First-principles data

Formula	Case	Method	Remark	Result
Si-O bond-breaking step in wet etching of Zr silicate by aqueous OH⁻ (cluster model SiF3-OZr(OH)3)	microsolvated by 3 extra waters, 1 mol/L etchant, associative route, not the most favorable path found	LC-ωPBE-D3(BJ)/SMD//B3LYP-D4	this method missed its lab check; the metal has fewer neighbors than in many solids, so may react far more easily than its film; the metal may hold too few waters; forms with a further bridge, which can be much lower, were left out	overall free-energy barrier ΔG‡ (25 °C, largest climb from the reactants or any earlier minimum) 67.0 kJ mol⁻¹
the aqueous cleavage of the Si-Si bond of SiHF2-SiH3 (a cluster model of silicon) by NH2O⁻	3 further explicit waters, etchant at 1 mol/L, associative path	ωB97M-V/C-PCM//B3LYP-D4	this method missed its lab check	overall free-energy barrier ΔG‡ (25 °C, largest climb from the reactants or any earlier minimum) 42.8 kJ mol⁻¹; common logarithm of the transition-state theory (TST) rate per bond per second in 1 molar etchant at 25 °C 5.3